## beta-NNb2, (11-21)-oriented surface
r2SCAN meta-GGA results
vacuum work function: 4.08 eV